Simulation summary

zincite (zinc monoxide), tellurium atom occupying an oxygen lattice site (TeO), net spin 1 μB at charge +1 and 0 μB at charge 0 by DD-r2SCAN (remark: such values missed their lab check) → vertical luminescence energy for conduction-band electron capture, initial defect charge +1 1.39 eV, vertical optical ionization energy, electron to the conduction band, initial charge state 0 2.69 eV, vertical luminescence energy for valence-band hole capture, initial defect charge 0 0.66 eV, E<sub>opt</sub> (vertical), hole photoionization to the valence band from charge +1 1.96 eV
cubic yttrium sesquioxide, silicon atom occupying an yttrium lattice site (SiY), on the Y site with 6 O neighbours at a mean 2.28 Å, net spin 0 μB at charge -1 and 1 μB at charge -2, in a metastable form at charge -2 by HISS (remark: it has rearranged away from the named sites; the host also self-traps holes; such values missed their lab check) → vertical luminescence energy for valence-band hole capture, initial defect charge -2 4.96 eV
hexagonal lanthanum sesquioxide, silicon atom occupying a lanthanum lattice site (SiLa), net spin 1 μB at charge 0 and 0 μB at charge -1, in a metastable form at charge 0 by DD-r2SCAN (remark: one charge is never the lowest (negative U); the host also self-traps holes; such values missed their lab check) → vertical luminescence energy for valence-band hole capture, initial defect charge -1 2.80 eV, E<sub>opt</sub> (vertical), hole photoionization to the valence band from charge 0 5.57 eV
corundum (aluminum(III) oxide), hafnium–hydrogen complex (Hf<sub>Al</sub>–H<sub>i</sub>), net spin 0 μB at charge +2 and 1 μB at charge +1, in a metastable form at charge +1 by DD-r2SCAN (remark: one charge is never the lowest (negative U); the pair isn't bound at some charges; such values missed their lab check) → vertical luminescence energy for conduction-band electron capture, initial defect charge +2 1.27 eV, vertical optical ionization energy, electron to the conduction band, initial charge state +1 3.67 eV, vertical luminescence energy for valence-band hole capture, initial defect charge +1 6.48 eV, E<sub>opt</sub> (vertical), hole photoionization to the valence band from charge +2 8.88 eV